Compound; Case; Method; Remark; Result
pristine (10-10) face of GaN; ordered monolayer of the sulfonic acid C4H10O3S (R-SO3H → RSO3* + H*, R = butyl, H* on a surface anion), packing density 2.43 molecules/nm², 2 per supercell; rev-vdW-DF2; -; "number of gauche defects in the tails 1 per cell; average number of molecule–surface bonds 2 per molecule; mean bond length between adsorbate O and surface Ga 1.99 Å"
unsupported 8-cation-layer (011) slab cleaved from ferroelectric o-HfO2 (Pca21); biaxially strained by -1.5%, positive and negative faces capped with OH⁻ and H⁺ respectively, 1 of each per 36 Å² cell, polar axis [001]; HSE06 on r²SCAN+rVV10 geometries; "not checked against measurements; the bare film is only metastable"; E_ads per charge pair put on the faces of the bare film by taking up H2O (negative if favourable) -3.512 eV
amorphous Ga-Zn-O with Ga:Zn = 2:1; "Ga atom (bonded to 4 O; 3.21 Å from the defect) at an O vacancy holding two H (charge 0; as two H on metals; the missing O was bonded to 2 Ga and 1 Zn; nearest metals Ga at 1.7 Å, Ga at 1.9 Å, Zn at 2.0 Å, Zn at 3.0 Å and Ga at 3.1 Å)"; LAK on r²SCAN geometries; "such values missed their lab check; a learned potential made the glass"; ⁷¹Ga quadrupolar coupling constant C_Q -12.6 MHz
HfO2 on In3GaZn2O8 (both amorphous); "Zn atom (bonded to 4 O at 1.91 to 2.07 Å; 2.1 Å from the defect's centre; 5.4 Å into the amorphous In3GaZn2O8 from the interface) at an O vacancy (charge 0; 4.0 Å into the amorphous In3GaZn2O8 from the interface) in a stack"; HSE06 ΔSCF; "atoms' shifts narrowly missed their lab check; one small model of the interface; includes a wider rearrangement of the stack; atoms move off their sites; the defect has rebonded away from its first site"; EB(Zn 2p, with defect) − EB(Zn 2p, same atom without defect) 0.52 eV